pristine MgO(100), surface Mg atom (bonded to 5 O, and to F of the adsorbate; 0.2 Å above the adsorbate-free surface's top heavy atom; one of 2 alike) beside reacted NF3 (split into FN (on Mg and O) and 2 × F (on Mg)), adsorbed at an areal density of 0.71/nm²
functional: r²SCAN ΔSCF on r²SCAN+rVV10 geometries
remark: its lab check passed, but had no case like this; other products may be lower
core-level Mg 2p3/2 binding-energy shift (relative to the substrate's own line): 0.56 eV
initial-state part of the Mg 2p3/2 shift (relative to the substrate's own line): 0.27 eV
final-state (screening) part of the Mg 2p3/2 shift (relative to the substrate's own line): 0.29 eV